Simulation summary

[r2SCAN meta-GGA] Zr-Au-In compound ZrAuIn in #216: relative energy of the ZrBeSi-type structure = 111 meV per atom
[r²SCAN+rVV10] Te17Se12 in #1: volume per atom = 35 Å^3/atom
[r2SCAN meta-GGA] aluminum titanium oxide (Al2Ti7O15) in #12: calculated VBM–CBM gap = 0.0 eV
[r2SCAN meta-GGA] La-Fe-Tl compound La6FeTl2 in #12, (110)-oriented surface, spin-unpolarized: surface energy σ = 0.6 J/m²